First-principles data

La2Ni2Zn (space group Immm) by r²SCAN → V/N 20.3 Å3/atom
Ni4Pd2In2N (space group P4/mmm), neutral N vacancy by r²SCAN → vacancy-induced change in total magnetic moment 0.00 μ_B
InGa5O8F2 (space group C2/m), (001) slab by r2SCAN+rVV10 → semilocal IP 9.18 eV, semi-local DFT electron affinity (EA) 6.56 eV
Zr4CN (space group I41md), neutral N vacancy (V(N)) by r²SCAN → vacancy-induced change in total magnetic moment 0.00 μ_B